DFT results

In2GaSbAs2 [P3m1], (11-20) surface, 4.4 Å film / DFT-PBE / mean nearest-neighbor separation 2.575 Å / slab thickness d between the centres of the outermost atoms 2.848 Å / shortest nearest-neighbor distance 2.474 Å
Cd2Zn2S3Te [P3m1], (11-20) facet, d_slab = 10.1 Å / DFT-PBEsol / valence band maximum below the vacuum level 5.2 eV
BiSbTe3 [P2/m], sheet, 2 layers / PBE+D3(BJ) / calculated electronic band gap 0.4 eV
In3AlAs4 [Cm], (010) surface, 4.2 Å film / revTPSS / calculated direct gap Eg,dir 1.902 eV